TASK on r2SCAN geometries predicts that gallium-doped silicon (Fd-3m) with a substitutional dopant concentration of 9.2×10²⁰ cm⁻³ (1.85 at.%) (periodic dopants in the neutral charge state, lattice vectors of the r2SCAN-relaxed undoped host, spin-orbit effects omitted) (remark: not checked against measurements) has a Fermi level below the valence band edge (undoped host with as many holes in rigid bands) of 0.323 eV and a density of states at the Fermi level (undoped host with as many holes in rigid bands) of 4.5e+21 per eV per cm³.
TASK on r2SCAN geometries gives Si3Ge:B (P-4m2, [B] = 2.5×10²⁰ cm⁻³, 2.08% of Ge sites) (ordered alloy, neutral dopants in a periodic supercell, undoped r2SCAN lattice parameters, without SOC) (remark: not checked against measurements) a Fermi level below the valence band edge (undoped host with as many holes in rigid bands) of 0.164 eV and a density of states at the Fermi level (undoped host with as many holes in rigid bands) of 2.6e+21 per eV per cm³.
LAK on r2SCAN+rVV10 geometries gives 2H-WS2:P (P63/mmc, 6.25% S-site substitution, [P] = 2.3×10²¹ cm⁻³) (layered bulk, neutral dopants in a periodic supercell, undoped r2SCAN+rVV10 lattice parameters, without SOC) (remark: not checked against measurements) a Fermi level below the valence band edge (undoped host with as many holes in rigid bands) of 0.759 eV and a density of states at the Fermi level (undoped host with as many holes in rigid bands) of 9.1e+21 per eV per cm³.
TASK on r2SCAN geometries predicts that heavily aluminum-doped 3C-SiC (F-43m, doping concentration 1.8×10²¹ cm⁻³, 3.7% Si-site substitution) (periodic dopants in the neutral charge state, lattice vectors of the r2SCAN-relaxed undoped host, spin-orbit effects omitted) (remark: not checked against measurements) has a Fermi level below the valence band edge of 0.176 eV and a Fermi level below the conduction band edge of 2.124 eV.
r2SCAN meta-GGA gives F-43m SiGe containing 2.2×10²⁰ cm⁻³ of Ga_Si defects (0.926% of Si sites) (ordered alloy, neutral dopants in a periodic supercell, undoped r2SCAN lattice parameters, without SOC) (remark: not checked against measurements) a Fermi level below the valence band edge (undoped host with as many holes in jellium) of 0.137 eV.
LAK on r2SCAN geometries predicts that hexagonal SiC (4H, P6₃mc) containing 7.6×10²⁰ Al atoms/cm³ in place of 1.56% of the Si atoms (neutral dopants periodically arranged on hexagonal sites (4 C neighbors, symmetry 3m), undoped lattice constants from r2SCAN, SOC omitted) (remark: not checked against measurements; another form is close in energy, and other methods may prefer it) has a Fermi level below the valence band edge of 0.121 eV and a Fermi level below the conduction band edge of 3.100 eV.
LAK on r2SCAN geometries gives indium-doped silicon (Fd-3m) with a substitutional dopant concentration of 7.7×10²⁰ cm⁻³ (1.56 at.%) (periodic dopants in the neutral charge state, lattice vectors of the r2SCAN-relaxed undoped host, spin-orbit effects omitted) (remark: not checked against measurements) a Fermi level below the valence band edge (undoped host with as many holes in rigid bands) of 0.254 eV and a density of states at the Fermi level (undoped host with as many holes in rigid bands) of 4.8e+21 per eV per cm³.
HSE06 on r2SCAN geometries gives F-43m SiGe containing 7.3×10²⁰ cm⁻³ of In_Ge defects (3.12% of Ge sites) (ordered alloy, neutral dopants in a periodic supercell, undoped r2SCAN lattice parameters, without SOC) (remark: not checked against measurements) a Fermi level below the valence band edge (undoped host with as many holes in jellium) of 0.295 eV.
r2SCAN meta-GGA predicts that thallium-doped germanium (Fd-3m) with a substitutional dopant concentration of 3.4×10²⁰ cm⁻³ (0.781 at.%) (periodically repeated neutral dopants, lattice constants fixed at the undoped r2SCAN values, no SOC, L-point conduction band edge) (remark: not checked against measurements) has a Fermi level below the valence band edge of 0.206 eV and a Fermi level below the conduction band edge of 0.576 eV.
HSE06 on r2SCAN geometries gives F-43m GaAs containing 8.1×10²⁰ cm⁻³ of Si_As defects (3.7% of As sites) (periodic dopants in the neutral charge state, lattice vectors of the r2SCAN-relaxed undoped host, spin-orbit effects omitted) (remark: not checked against measurements) a Fermi level below the valence band edge of 0.263 eV and a Fermi level below the conduction band edge of 1.511 eV.
r2SCAN meta-GGA predicts that GaN (P63mc) with Zn on 1.39% of the Ga sites (6.1×10²⁰ cm⁻³) (periodic array of neutral dopants, at the undoped r2SCAN lattice, no spin-orbit coupling) (remark: not checked against measurements) has a Fermi level below the valence band edge (undoped host with as many holes in jellium) of 0.103 eV.
r2SCAN meta-GGA gives the F-43m phase of SiGe with Ga-for-Ge substitution at 6.25% of the Ge positions (doping level 1.5×10²¹ cm⁻³) (ordered alloy, neutral dopants in a periodic supercell, undoped r2SCAN lattice parameters, without SOC) (remark: not checked against measurements) a Fermi level below the valence band edge of 0.428 eV and a Fermi level below the conduction band edge of 1.130 eV.